formula; symmetry; case; method; remark; result
monoclinic HfO2; P21/c; Re on Hf's site, net spin 0 μB at charge -3 and 1 μB at charge -4, in a metastable form at charge -3; HISS; "one charge is never the lowest (negative U); a lower electronic state was found; this method missed its lab check"; "(-4/-3) transition level above the valence band 5.00 eV; (-4/-3) transition level below the conduction band 1.58 eV"
4H-CSi; -; V_C defect, quasi-cubic (k) C site, total magnetic moment 1 μB for q = +1 and 0 μB for q = 0, metastable configuration for q = 0; DD-r2SCAN; -; "(0/+1) donor level above the valence band 1.99 eV; (0/+1) donor level below the conduction band 1.51 eV"
β-Si3N4; P63/m; interstitial Pt, net spin 1 μB at charge +1 and 0 μB at charge 0; hybrid DFT (HSE06); -; "(0/+1) donor level above the valence band 1.85 eV; (0/+1) donor level below the conduction band 3.92 eV"